DFT results

Cs4Cu2SbBi in Amm2 by DFT-PBEsol => Hill shear modulus 4.83 GPa, VRH Young's modulus 12.95 GPa, Poisson's ratio (Voigt–Reuss–Hill average) 0.340
ordered CdSe$_{0.375}$Te$_{0.625}$ in Cm, No. 8, tellurium-site iodine (site 2 of 3), 1 in 10 by optB88-vdW => calculated widest band gap in the vicinity of the Fermi level 0.401 eV, calculated energy of the lowest unoccupied state relative to the highest occupied state 0.000 eV
(010)-oriented InBi$_{2}$S$_{4}$Cl surface in C2/m, No. 12, 7.8 Å film by DFT (LDA) (remark: doubtful: it includes the strain energy of another functional's geometry) => surface energy per unit area 0.6 J/m^2
In$_{3}$PAs$_{2}$ in P6$_{3}$mc, No. 186, neutral fluorine in an interstitial position, 36-atom cell, from the pure elements by DFT-r2SCAN => defect formation energy -2.3 eV